DFT results

1. a-InGaZnO4 (cooling rate 270 K/ps), Ga atom (neighbours O at 1.84, 1.85, 1.85 and 1.89 Å; nearest metal Ga at 3.06 Å; 4.18 Å from the defect) at an O vacancy (charge +1; the missing O was bonded to 1 In, 1 Ga and 2 Zn; nearest metals Ga at 1.8 Å, Zn at 2.1 Å, In at 2.3 Å, Zn at 2.7 Å and Ga at 3.5 Å): LAK on r2SCAN geometries (remark: a learned potential made the glass; it may ionize in a larger cell; this form is never the stable one in HSE06) s-channel spin population in the atom's projector augmented-wave sphere 0.004 electrons, p-orbital spin population in the atom's PAW sphere 0.005 electrons, l = 2 spin population in the atom's PAW augmentation sphere 0.001 electrons